{"formula": "monoclinic W₃Ge₂Si₄(001) surface", "sg": "#12", "case": "4.5 Å slab", "xc": "MACE-MPA-0 (machine-learned potential)", "surface energy per unit area [J m⁻²]": 1.97}